DFT results

Q: What does r2SCAN give for a substitutional Ni impurity at the Si site (Ni_Si) in magnesium orthosilicate (Mg2SiO4) [P-3m1, #164] (1 of 6 replaced)?
A: The energy of substitution is 8.54 eV.

Task: estimate the BLYP result for Au substituting for In in CuAu-ordered CuInS2 [P-4m2] (1 in 8) (remark: doubtful: it includes the strain energy of another functional's geometry).
Answer: energy of substitution 2.15 eV

Q: What does WC give for a substitutional B impurity at the P site (B_P) (site 1 of 2) in hexagonal zirconium monophosphide (1 of 16 replaced) (remark: doubtful: it includes the strain energy of another functional's geometry)?
A: The energy of substitution is 1.71 eV.

Task: estimate the PET-OMAD-S (machine-learned potential) result for a substitutional Zr impurity at the Nb site (Zr_Nb) (site 4 of 4) in MgNb4O10 [P1, #1] (1 of 8 replaced).
Answer: energy of substitution -2.31 eV

Q: What does PBEsol give for Co substituting for Ti in TiAl2 [I41/amd] (1 in 8)?
A: The energy of substitution is 1.14 eV.

Task: estimate the OFR2 result for a substitutional Cd impurity at the Al site (Cd_Al) (next to 6 Al and 8 Ru) in Ru3PtAl4 [Pmmm, #47] (1 of 16 replaced) (remark: doubtful: it includes the strain energy of another functional's geometry).
Answer: energy of substitution 2.86 eV

Task: estimate the r2SCAN result for a substitutional Cd impurity at the Nb site (Cd_Nb) in niobium monosulfide (NbS) [P3m1, #156] (1 of 18 replaced).
Answer: energy of substitution 2.35 eV

Q: What does PET-OMat-S (machine-learned potential) give for a substitutional Au impurity at the Zn site (Au_Zn) (site 2 of 3) in Ca2Pt3PdZn4 [P-4m2, #115] (1 of 16 replaced)?
A: The energy of substitution is 0.56 eV.

Q: What does PET-MAD-S 1.6+D3(BJ) (machine-learned potential) give for P substituting for Ge (site 1 of 5) in Sn5Ge5Si2 [P3m1] (1 in 15)?
A: The energy of substitution is 0.13 eV.

Task: estimate the PBEsol result for a substitutional Bi impurity at the Ge site (Bi_Ge) in Ti4Co7Ge6 [Im-3m, #229] (1 of 12 replaced).
Answer: energy of substitution 2.48 eV

Task: estimate the MS0 result for Al substituting for Si in MgInSiN3 [Cc] (1 in 8) (remark: doubtful: it includes the strain energy of another functional's geometry).
Answer: energy of substitution 1.87 eV

Q: What does WC give for Cu substituting for Zn (site 1 of 3) in Mg2Zn5O7 [Imm2] (1 in 10) (remark: doubtful: it includes the strain energy of another functional's geometry)?
A: The energy of substitution is 2.69 eV.

Q: What does N12 give for a substitutional Ga impurity at the Pb site (Ga_Pb) in lead tetraborate (PbB4O7) [Pmn21, #31] (1 of 4 replaced) (remark: doubtful: it includes the strain energy of another functional's geometry)?
A: The energy of substitution is 1.69 eV.

Task: estimate the vdW-DF-cx result for a substitutional Ge impurity at the W site (Ge_W) in ditungsten boride (W2B) [I4/mcm, #140] (1 of 16 replaced) (remark: doubtful: it includes the strain energy of another functional's geometry).
Answer: energy of substitution 1.96 eV

Task: estimate the PBEsol result for a substitutional In impurity at the Fe site (In_Fe) in edgarite (Nb3FeS6) (1 of 4 replaced).
Answer: energy of substitution 0.25 eV

Q: What does r2SCAN give for Zr substituting for Ti in CaTiSb2 [R-3m] (1 in 7)?
A: The energy of substitution is -0.68 eV.